[SevenNet-0 (machine-learned potential)] CaHgOS (P6_3mc, no. 186), -1.6% biaxial strain in the (0001) plane: strain energy Es = 3.937 meV per atom, average in-plane stress (tensile positive) = -1.943 GPa